DD-RSH-CAM gives interstitial hydrogen in B2 Ca3 N4 (Pnnm) a transition level above valence band (+1/-1) of 3.24 eV and a transition level below conduction band (+1/-1) of 1.26 eV.
DD-RSH-CAM gives lithium substituting for calcium in Ca3AlN3 (calcium aluminum nitride) (P2_1/c) (reduced coordinates (0.35, 0.72, 0.8), position 4e) (remark: further charges may be stable) a transition level above valence band (+1/0) of 0.39 eV, a transition level below conduction band (+1/0) of 3.64 eV, a transition level above valence band (0/-1) of 0.97 eV and a transition level below conduction band (0/-1) of 3.07 eV.
HSE06 gives nitrogen substituting for oxygen in Sc2In4O9 (scandium indium oxide) (P-3c1) (12g (0.04, 0.36, 0.92)) (remark: further charges may be stable) a transition level above valence band (+3/0) of 1.34 eV, a transition level below conduction band (+3/0) of 2.67 eV, a transition level above valence band (0/-1) of 2.14 eV and a transition level below conduction band (0/-1) of 1.87 eV.
r2SCAN with HSE06 band edges predicts that a native oxygen interstitial in O3 Se1 Zn1 (Pnma) (remark: further charges may be stable) has a transition level above valence band (0/-2) of 2.77 eV and a transition level below conduction band (0/-2) of 2.41 eV.